Compound; Space group; System; Method; Remark; Result
Zn in place of one Si atom in the top plane of the Si-terminated C54-TiSi2(111) surface; -; axes a < b < c; BEEF-vdW on rescaled rev-vdW-DF2 geometries; "the same calculation in rev-vdW-DF2 missed its lab check on pure metals; the clean surface is partly reconstructed"; "ΔE_sub (Zn from Zn(s), Si to Si(s)) 0.32 eV; segregation energy relative to the equivalent site 4.4 Å below the surface (negative if this site is favored) -0.63 eV"
non-crystalline In–Ga–Zn oxide with [In]:[Ga]:[Zn] = 1:2:1; -; "In atom (bonded to 5 O; to 4 O without the defect; 3.92 Å from the defect) at an O vacancy holding one H (charge -1; as H on metal; the missing O was bonded to 2 In and 1 Ga; nearest metals Ga at 1.6 Å, In at 1.9 Å, In at 2.3 Å, In at 3.2 Å and Zn at 3.3 Å)"; DFT (r2SCAN); "not checked against measurements; a learned potential made the glass; metals trap two of the electrons, and in HSE06 such forms are almost never as stable as charge +1; without the cell's charged background, about 0.2 eV higher per unit of positive charge; with the core hole its sign may differ"; "initial-state In 1s core-level binding energy shift relative to the In average in the defect-free film 0.38 eV; initial-state In 1s core-level shift (CLS) from the same atom's binding energy in the pristine structure 0.10 eV"
α-Al2O3; R-3c; Ni on Al's site, charge +1, no free-carrier scattering, averaged over directions; HSE06 (partly with r2SCAN force constants) + T-matrix and Boltzmann transport; "the same calculation in r2SCAN missed its lab check on dopants that give free carriers; the defect's scattering is probably a little low"; "κ_L at 300 K with 1 × 10¹⁷ defects/cm³ 37.3 W m-1 K-1; lattice thermal conductivity at 300 K for a defect concentration of 1 × 10¹⁸ cm⁻³ 37.3 W m-1 K-1; 300 K lattice thermal conductivity at a defect density of 1E19 cm-3 37.0 W m-1 K-1; phonon thermal conductivity at 300 K and a defect density of 1 × 10²⁰ cm⁻³ 34.1 W m-1 K-1; lattice thermal conductivity at 300 K for a defect concentration of 1 × 10²¹ cm⁻³ 23.3 W m-1 K-1"
Mo; Im-3m, #229; free-standing (100) slab, 1.1 nm thick,, 7-atomic-layer slab, ordered Cl adsorption on the top side at a coverage of 10.1 × 10¹⁴ atoms/cm²; DFT (r2SCAN); this method missed its lab check on elements' work functions; work function Φ averaged over both faces 4.36 eV